Simulation summary

tetragonal NH₄I [P4/nmm] / r²SCAN+rVV10 / quadrupole coupling size (H): 0.198 MHz / highest NQR line (H): 0.149 MHz / field gradient Vzz (I): -1.22 ×10²¹ V/m² / field gradient's asymmetry (I): 0.00 / quadrupole coupling size (I): 20.3 MHz / highest NQR line (I): 6.10 MHz